We ran r²SCAN + harmonic transition-state theory on rescaled RPBE geometries and vibrations on S migration by the interstitial mechanism in Co (Fm-3m) (ferromagnetic, under 1 bar each of H2S and H2, as if the solution stayed dilute and no compound formed) (remark: not checked against measurements; this functional tends to overestimate metals' moments) and found that its base-10 logarithm of the permeability in atoms per meter per second at 100 °C is -36.7, its base-10 logarithm of the permeability in atoms per meter per second at 400 °C is -11.3 and its base-10 logarithm of the permeability in atoms per meter per second at 800 °C is 0.7.

When migration of the Cl interstitial in CoSi (cobalt monosilicide) (P2₁3) (p(Cl₂) = 1 bar, dilute-solution approximation, compound formation neglected) is calculated with PBEsol + harmonic transition-state theory on rescaled r²SCAN geometries and vibrations (remark: not checked against measurements; the small cell strains the interstitial, raising its energy; the small cell strains the saddle, raising its energy; one saddle of the network is mostly a move of host atoms, with an assumed prefactor; an unconverged hop may be higher; a lower path may have been missed), the base-10 logarithm of the permeability in atoms per meter per second at 100 °C is -104.1, the base-10 logarithm of the permeability in atoms per meter per second at 400 °C is -50.3 and the base-10 logarithm of the permeability in atoms per meter per second at 800 °C is -25.3.